First-principles data

Calculations on a (211)-oriented surface of cubic LaAlO3 in Pm-3m with r²SCAN yield a surface energy per unit area of 1.6 J/m2.
With PBEsol, we obtain for a (112)-oriented surface of MnRhAl2 in I4/mmm a surface energy per unit area of 1.9 J/m2.
Calculations on the (001) surface of V2CrTcNiAlB4 in Pmm2 with r²SCAN yield a surface energy per unit area of 2.4 J/m2.
Calculations on a (11-20)-oriented surface of CrSn in R3 with r²SCAN yield a surface energy per unit area of 0.7 J/m2.
With r²SCAN, we obtain for a (211)-oriented surface of Co7B in Im-3m a surface energy per unit area of 2.0 J/m2.
With PBEsol, we obtain for a (10-11)-oriented surface of MnFeC in P63mc (spin-paired calculation) a surface energy per unit area of 3.4 J/m2.
With r²SCAN+rVV10, we obtain for a (20-1)-oriented surface of HfTiMnNiSi2 in P21/m a surface energy per unit area of 2.8 J/m2.
Calculations on a (0001)-oriented surface of trigonal Cs3Sb2Br9 in P-3m1 with r²SCAN yield a surface energy per unit area of 0.1 J/m2.
Calculations on the (010) surface of Ni13Pt2 in P-1 with r²SCAN yield a surface energy per unit area of 2.1 J/m2.
With r²SCAN+rVV10, we obtain for the (310) surface of AgPb3Se3Br in Pm-3m (remark: perhaps lowered by a distortion) a surface energy per unit area of 0.3 J/m2.
Calculations on a (010)-oriented surface of Cs2SiSb2 in Ibam with r²SCAN yield a surface energy per unit area of 0.1 J/m2.
With r²SCAN, we obtain for a (203)-oriented surface of Ni12Al11Si in P4/mmm (spin-paired calculation) a surface energy per unit area of 1.7 J/m2.